First-principles data

[SOGGA] thallium astatide (Fm-3m) (remark: without LO-TO splitting): highest-frequency Γ mode without LO–TO splitting = 50 cm-1
[SevenNet-l3i5 (machine-learned potential)] NiNb3 (Pm-3n) (remark: without LO-TO splitting): highest-frequency Γ mode without LO–TO splitting = 245 cm-1